Formula, Symmetry, Theory, V/N [A^3/atom]
In2GaAlAs2P2, Cm, SOGGA11, 24.4